r2SCAN gives S substituting for Si at the coincidence interface of Si-terminated CoSi2(111) with Si-terminated 3C-SiC(111) (most stable site, one solute atom per 1.10 nm², matched at 9:13 surface cells, rotated by 13.9°, SiC strained by 1.5% and 1.5%) (remark: an idealized interface, with no sites tried inside the SiC) a shortest S-Co distance from the solute of 2.19 Å, a shortest S-Si distance from the solute of 2.25 Å, a Bader charge of the S solute of -1.00 e and a Voronoi volume of the S solute of 14.6 Å³.